First-principles data

| Formula | Space group | Theory | Hole mass (harmonic mean over directions) [m_e] |
|---|---|---|---|
| rhombohedral CAl4I6O | R3m | LDA | 0.851 |